DFT-r2SCAN gives Zr substituting for Nb in A15 Nb3Ge [Pm-3n] (1 in 24) a substitution energy of 0.18 eV.
MACE-MPA-0 (machine-learned potential) gives In substituting for Si in Co3NiSi8 [Pm-3m] (1 in 16) a substitution energy of 1.63 eV.
vdW-DF-cx predicts that an Al(Sb) center (next to 2 S, 1 Se and 3 Te) in Sb₂SeSTe [P2/m, no. 10] (1/16 substitution) (remark: doubtful: it includes the strain energy of another functional's geometry) has a substitution energy of -1.19 eV.
DFT-PBEsol predicts that an Au(Ta) center in body-centered cubic Ta (1/32 substitution) has a substitution energy of -0.38 eV.
DFT-PBEsol gives a Te(P) center in InB₂P₂As [I4̄m2, no. 119] (1/10 substitution) a substitution energy of 1.83 eV.
PBE+D3(BJ) predicts that an As(Te) center (next to 3 W) in NbWSe₃Te [Pm, no. 6] (1/4 substitution) has a substitution energy of 0.74 eV.
vdW-DF-cx predicts that a Pb(In) center in bcc In (1/32 substitution) (remark: doubtful: it includes the strain energy of another functional's geometry) has a substitution energy of 0.09 eV.
PET-OMat-S+D3(BJ) (machine-learned potential) gives Sc substituting for Ga (site 2 of 2) in MgGa2GeN4 [I-4] (1 in 10) a substitution energy of -1.80 eV.
DFT-r2SCAN predicts that a Ga(Hg) center in Cd₃HgS₄ [Amm2, no. 38] (1/4 substitution) (remark: doubtful) has a substitution energy of -0.57 eV.
PET-OMat-S (machine-learned potential) gives a Mn(Ti) center in C54 TiSi₂ (1/12 substitution) a substitution energy of 0.96 eV.
DFT-PBEsol gives Ag substituting for Zn (site 2 of 5) in CdZn5O6 [P3m1] (1 in 20) a substitution energy of 3.80 eV.
DFT-PBE predicts that a Co(Ni) center (16-fold site) in ZrNi₅ [F4̄3m, no. 216] (1/20 substitution) (remark: doubtful: it includes the strain energy of another functional's geometry) has a substitution energy of 0.40 eV.
DFT-r2SCAN predicts that a Si(N) center (site 1 of 2) in Ga₂NP [P3m1, no. 156] (1/8 substitution) has a substitution energy of 2.12 eV.
DFT-r2SCAN gives a S(N) center (site 4 of 6) in In₂GaAl₃N₆ [P3m1, no. 156] (1/18 substitution) (remark: doubtful) a substitution energy of 1.98 eV.
MACE-MPA-0 (machine-learned potential) predicts that an Al(Zn) center in MnZnS₂ [Cm, no. 8] (1/8 substitution) has a substitution energy of -0.48 eV.
DFT-PBE gives a B(C) center in B1 TaC (1/16 substitution) a substitution energy of 0.14 eV.
PET-OMAD-S+D3(BJ) (machine-learned potential) predicts that a Ga(In) center in InAs (1/16 substitution) has a substitution energy of -0.20 eV.
MACE-MPA-0 (machine-learned potential) predicts that a Zn(In) center (site 2 of 2) in InB₂N₃ [P3m1, no. 156] (1/8 substitution) has a substitution energy of -1.59 eV.
DFT-r2SCAN predicts that a Se(N) center (next to 6 W) in W₂MoN₃ [P6̄m2, no. 187] ((0001)-oriented, in-plane biaxial strain of +2%, 1 of 12 sites doped) has a substitution energy of 4.45 eV.
DFT-r2SCAN predicts that an O(N) center (next to 1 Hf and 5 Ti) in HfTi₃N₂ [Amm2, no. 38] (1/8 substitution) has a substitution energy of -1.46 eV.
DFT-PBE gives a Ga(V) center in WVS₄ [P6̄m2, no. 187] (1/4 substitution) (remark: doubtful: it includes the strain energy of another functional's geometry) a substitution energy of 3.66 eV.
PET-OMat-S (machine-learned potential) gives a Hf(Ti) center in Ti [Fm3̄m, no. 225] (1/27 substitution) a substitution energy of 0.23 eV.
PBE+D3(BJ) gives a Sb(S) center (site 2 of 7) in W₂Mo₂S₇Se [P3m1, no. 156] (1/28 substitution) a substitution energy of 2.82 eV.
rev-vdW-DF2 gives Sb substituting for Si in fluorite-type CoSi2 [Fm-3m] (1 in 16) (remark: doubtful: it includes the strain energy of another functional's geometry) a substitution energy of 1.95 eV.